* Mo(110) (bare) against a-Si3N4 terminated by NH2 at 4.3 per nm² and NH at 4.3 per nm², initial uptake of MoCl5 after the inhibitor 1,2,4-triazole (100 Pa; a layer with a one-molecule gap in each cell wherever it stays), gas-phase precursor at a pressure of 10 Pa: transition-state theory on rev-vdW-DF2//r2SCAN+rVV10 (no better than guessing on published processes) (remark: this method missed its lab check on sticking probabilities; first steps on ideal surfaces, not a film's selectivity; one patch of a glass that a learned potential made; the slab has a lower form; this approach missed its lab check on selectivity; uptake on Mo(110) may be too high; uptake on Si3N4 may be too high) log10 of the Mo(110)/Si3N4 uptake rate ratio at 250 °C 0.0, log10 of the Mo(110)/Si3N4 uptake rate ratio at 400 °C 0.5, log10 of the Mo(110)/Si3N4 uptake rate ratio at 550 °C 5.5